Computed values

* SmMoO4 (C2/c): r2SCAN+U shifted to the HSE06 gap (remark: 4f levels left out) calculated optical absorption onset relative to E_g 0.88 eV, photon energy at which the direct absorption coefficient reaches 10 μm⁻¹ 4.08 eV, α_direct at λ = 589 nm 0.27 per μm, photovoltaic efficiency limit of a 0.5 μm film from direct optical transitions 9.3 %
* KAuTe3 (C2/c): r2SCAN+rVV10 shifted to the HSE06 gap calculated optical absorption onset relative to E_g 0.18 eV, photon energy at which the direct absorption coefficient reaches 10 μm⁻¹ 1.46 eV, photovoltaic efficiency limit of a 0.5 μm film from direct optical transitions 27.3 %
* Mg3HfZr2N6 (C2/m): r2SCAN shifted to the HSE06 gap calculated optical absorption onset relative to E_g 1.09 eV, photon energy at which the direct absorption coefficient reaches 10 μm⁻¹ 3.23 eV, α_direct at λ = 589 nm 0.00 per μm, photovoltaic efficiency limit of a 0.5 μm film from direct optical transitions 2.2 %
* CuHg2AlS4 (I-4): r2SCAN shifted to the HSE06 gap calculated optical absorption onset relative to E_g 0.02 eV, photon energy at which the direct absorption coefficient reaches 10 μm⁻¹ 2.67 eV, α_direct at λ = 589 nm 6.8 per μm, photovoltaic efficiency limit of a 0.5 μm film from direct optical transitions 32.5 %
* CsRbEu2Sb2 (P4mm): r2SCAN+rVV10 shifted to the HSE06 gap calculated optical absorption onset relative to E_g 0.04 eV, photon energy at which the direct absorption coefficient reaches 10 μm⁻¹ 1.77 eV, α_direct at λ = 589 nm 8.0 per μm, photovoltaic efficiency limit of a 0.5 μm film from direct optical transitions 31.0 %
* Fr2O (R-3m): r2SCAN+rVV10 shifted to the HSE06 gap calculated optical absorption onset relative to E_g 0.66 eV, photon energy at which the direct absorption coefficient reaches 10 μm⁻¹ 3.32 eV, α_direct at λ = 589 nm 0.00 per μm, photovoltaic efficiency limit of a 0.5 μm film from direct optical transitions 10.4 %
* Mg2Ni3O8 (C2/m): r2SCAN+U shifted to the HSE06 gap calculated optical absorption onset relative to E_g 0.18 eV, photon energy at which the direct absorption coefficient reaches 10 μm⁻¹ 2.92 eV, α_direct at λ = 589 nm 0.00 per μm, photovoltaic efficiency limit of a 0.5 μm film from direct optical transitions 7.2 %
* PbFCl-type PbIF: r2SCAN+rVV10 shifted to the HSE06 gap calculated optical absorption onset relative to E_g 0.99 eV, photon energy at which the direct absorption coefficient reaches 10 μm⁻¹ 3.93 eV, α_direct at λ = 589 nm 0.00 per μm, photovoltaic efficiency limit of a 0.5 μm film from direct optical transitions 0.9 %
* NaBaPdH3 (P63/mmc): r2SCAN shifted to the HSE06 gap calculated optical absorption onset relative to E_g 0.55 eV, photon energy at which the direct absorption coefficient reaches 10 μm⁻¹ 3.19 eV, α_direct at λ = 589 nm 0.00 per μm, photovoltaic efficiency limit of a 0.5 μm film from direct optical transitions 4.6 %
* Mn2GeTe2F2 (P-4m2): r2SCAN shifted to the HSE06 gap calculated optical absorption onset relative to E_g 0.40 eV, photon energy at which the direct absorption coefficient reaches 10 μm⁻¹ 1.57 eV, α_direct at λ = 589 nm 24 per μm, photovoltaic efficiency limit of a 0.5 μm film from direct optical transitions 8.1 %
* Cu2ZnSiTe2S2 (Fmm2): r2SCAN shifted to the HSE06 gap calculated optical absorption onset relative to E_g 0.51 eV, photon energy at which the direct absorption coefficient reaches 10 μm⁻¹ 2.66 eV, α_direct at λ = 589 nm 4.6 per μm, photovoltaic efficiency limit of a 0.5 μm film from direct optical transitions 19.5 %
* GdAgTe2 (P-421m): r2SCAN+rVV10 shifted to the HSE06 gap calculated optical absorption onset relative to E_g 0.43 eV, photon energy at which the direct absorption coefficient reaches 10 μm⁻¹ 2.29 eV, α_direct at λ = 589 nm 4.0 per μm, photovoltaic efficiency limit of a 0.5 μm film from direct optical transitions 19.5 %
* CsCr5S8 (C2/m): r2SCAN shifted to the HSE06 gap calculated optical absorption onset relative to E_g 0.17 eV, photon energy at which the direct absorption coefficient reaches 10 μm⁻¹ 2.48 eV, α_direct at λ = 589 nm 0.43 per μm, photovoltaic efficiency limit of a 0.5 μm film from direct optical transitions 18.0 %
* CsLiSnS2 (C2/m): r2SCAN+rVV10 shifted to the HSE06 gap calculated optical absorption onset relative to E_g 0.66 eV, photon energy at which the direct absorption coefficient reaches 10 μm⁻¹ 3.23 eV, α_direct at λ = 589 nm 0.00 per μm, photovoltaic efficiency limit of a 0.5 μm film from direct optical transitions 8.9 %
* NaFeCl14 (P1): r2SCAN+rVV10 shifted to the HSE06 gap calculated optical absorption onset relative to E_g 0.08 eV, photon energy at which the direct absorption coefficient reaches 10 μm⁻¹ 2.06 eV, α_direct at λ = 589 nm 12 per μm, photovoltaic efficiency limit of a 0.5 μm film from direct optical transitions 27.7 %
* Ce4Te3S4 (C2/m): r2SCAN+rVV10 shifted to the HSE06 gap calculated optical absorption onset relative to E_g 0.37 eV, photon energy at which the direct absorption coefficient reaches 10 μm⁻¹ 3.83 eV, α_direct at λ = 589 nm 0.00 per μm, photovoltaic efficiency limit of a 0.5 μm film from direct optical transitions 6.8 %
* Cs3ScNp2Se6 (C2/m): r2SCAN+rVV10 shifted to the HSE06 gap calculated optical absorption onset relative to E_g 0.25 eV, photon energy at which the direct absorption coefficient reaches 10 μm⁻¹ 2.05 eV, α_direct at λ = 589 nm 12 per μm, photovoltaic efficiency limit of a 0.5 μm film from direct optical transitions 23.9 %
* LaAu3(CN)6·3H2O (P63/mcm): r2SCAN+rVV10 shifted to the HSE06 gap calculated optical absorption onset relative to E_g 0.00 eV, photon energy at which the direct absorption coefficient reaches 10 μm⁻¹ 2.47 eV, α_direct at λ = 589 nm 0.00 per μm, photovoltaic efficiency limit of a 0.5 μm film from direct optical transitions 15.5 %
* BaSr4Cu2N4 (P4/ncc): r2SCAN shifted to the HSE06 gap calculated optical absorption onset relative to E_g 0.12 eV, photon energy at which the direct absorption coefficient reaches 10 μm⁻¹ 1.16 eV, α_direct at λ = 589 nm 4.6 per μm, photovoltaic efficiency limit of a 0.5 μm film from direct optical transitions 20.4 %
* RbHoSnTe3 (P21/m): r2SCAN+rVV10 shifted to the HSE06 gap (remark: 4f levels left out) calculated optical absorption onset relative to E_g 0.12 eV, photon energy at which the direct absorption coefficient reaches 10 μm⁻¹ 1.77 eV, photovoltaic efficiency limit of a 0.5 μm film from direct optical transitions 29.4 %
* Fe3O2F4 (C2/m): r2SCAN+U shifted to the HSE06 gap calculated optical absorption onset relative to E_g 0.02 eV, photon energy at which the direct absorption coefficient reaches 10 μm⁻¹ 1.39 eV, α_direct at λ = 589 nm 0.19 per μm, photovoltaic efficiency limit of a 0.5 μm film from direct optical transitions 11.6 %
* Ba3Sr2CaTe6 (C2/m): r2SCAN+rVV10 shifted to the HSE06 gap calculated optical absorption onset relative to E_g 0.61 eV, photon energy at which the direct absorption coefficient reaches 10 μm⁻¹ 3.02 eV, α_direct at λ = 589 nm 0.00 per μm, photovoltaic efficiency limit of a 0.5 μm film from direct optical transitions 4.8 %
* RbTlTcBr6 (C2/c): r2SCAN+rVV10 shifted to the HSE06 gap calculated optical absorption onset relative to E_g 0.02 eV, photon energy at which the direct absorption coefficient reaches 10 μm⁻¹ 2.54 eV, α_direct at λ = 589 nm 0.00 per μm, photovoltaic efficiency limit of a 0.5 μm film from direct optical transitions 12.8 %
* Ra3MnO5 (I4/mcm): r2SCAN+U shifted to the HSE06 gap calculated optical absorption onset relative to E_g 0.03 eV, photon energy at which the direct absorption coefficient reaches 10 μm⁻¹ 3.68 eV, α_direct at λ = 589 nm 0.00 per μm, photovoltaic efficiency limit of a 0.5 μm film from direct optical transitions 7.6 %
* Tl2Ag2UTe4 (C2/m): r2SCAN+rVV10 shifted to the HSE06 gap calculated optical absorption onset relative to E_g 0.08 eV, photon energy at which the direct absorption coefficient reaches 10 μm⁻¹ 2.03 eV, α_direct at λ = 589 nm 8.5 per μm, photovoltaic efficiency limit of a 0.5 μm film from direct optical transitions 30.3 %
* SrGdAuSe3 (Cmcm): r2SCAN+rVV10 shifted to the HSE06 gap calculated optical absorption onset relative to E_g 0.20 eV, photon energy at which the direct absorption coefficient reaches 10 μm⁻¹ 2.91 eV, α_direct at λ = 589 nm 0.69 per μm, photovoltaic efficiency limit of a 0.5 μm film from direct optical transitions 18.5 %
* K5AgSb2 (R-3m): r2SCAN+rVV10 shifted to the HSE06 gap calculated optical absorption onset relative to E_g 0.46 eV, photon energy at which the direct absorption coefficient reaches 10 μm⁻¹ 2.17 eV, α_direct at λ = 589 nm 4.8 per μm, photovoltaic efficiency limit of a 0.5 μm film from direct optical transitions 19.4 %
* ReTe2 (P-1): r2SCAN+rVV10 shifted to the HSE06 gap calculated optical absorption onset relative to E_g 0.42 eV, photon energy at which the direct absorption coefficient reaches 10 μm⁻¹ 1.75 eV, α_direct at λ = 589 nm 25 per μm, photovoltaic efficiency limit of a 0.5 μm film from direct optical transitions 20.5 %
* InAl2CrS6 (C2/c): r2SCAN shifted to the HSE06 gap calculated optical absorption onset relative to E_g 0.23 eV, photon energy at which the direct absorption coefficient reaches 10 μm⁻¹ 2.97 eV, α_direct at λ = 589 nm 0.00 per μm, photovoltaic efficiency limit of a 0.5 μm film from direct optical transitions 14.0 %
* Rb2TlTiI6 (P-1): r2SCAN+U+rVV10 shifted to the HSE06 gap calculated optical absorption onset relative to E_g 0.07 eV, photon energy at which the direct absorption coefficient reaches 10 μm⁻¹ 3.07 eV, α_direct at λ = 589 nm 0.00 per μm, photovoltaic efficiency limit of a 0.5 μm film from direct optical transitions 13.5 %
* Mn2Sb2O7 (P3121): r2SCAN+U shifted to the HSE06 gap calculated optical absorption onset relative to E_g 1.77 eV, photon energy at which the direct absorption coefficient reaches 10 μm⁻¹ 4.99 eV, α_direct at λ = 589 nm 0.00 per μm, photovoltaic efficiency limit of a 0.5 μm film from direct optical transitions 2.4 %
* KV5S8 (Cm): r2SCAN shifted to the HSE06 gap calculated optical absorption onset relative to E_g 0.06 eV, photon energy at which the direct absorption coefficient reaches 10 μm⁻¹ 1.61 eV, α_direct at λ = 589 nm 32 per μm, photovoltaic efficiency limit of a 0.5 μm film from direct optical transitions 31.3 %